DFT results

[rev-vdW-DF2] reaction hfac* + O* → CF3C(O)CC(CF3)O* + OH* on Ir(111), hfac: hexafluoroacetylacetonate (remark: not checked against measurements): reaction energy at infinite separation of the adsorbed species = 0.17 eV
[HSE06 on r²SCAN geometries] amorphous Ga-Zn oxide (Ga:Zn = 1:2), O atom (bonded to 4 Zn at 1.94 to 2.00 Å) (the higher in coupling of 2 such), defect-free, quenched sample 2 (remark: such values missed their lab check; a learned potential made the glass): ¹⁷O QCC (C_Q) = 1.91 MHz
[r²SCAN-D4//ωB97X-D3(BJ)] the gas-phase dissociative electron attachment e⁻ + nPrOH → C2H5⁻ + CH2OH, parent molecule: 1-propanol (remark: not checked against measurements): thermochemical threshold E_th(0 K) = 3.67 eV
[DFT (r2SCAN)] amorphous indium gallium oxide with an atomic In:Ga ratio of 1:1, O atom (bonded to 1 In and 2 Ga; 3.46 Å from the defect) at an O vacancy holding one H (charge -1; as H on metal; the missing O was bonded to 3 In and 1 Ga; nearest metals Ga at 1.7 Å, In at 1.8 Å, In at 2.5 Å, Ga at 3.6 Å and Ga at 3.7 Å) (remark: such values missed their lab check; a learned potential made the glass; metals trap two of the electrons, and in HSE06 such forms are almost never as stable as charge +1): ¹⁷O QCC (C_Q) = 4.70 MHz, quadrupolar asymmetry = 0.15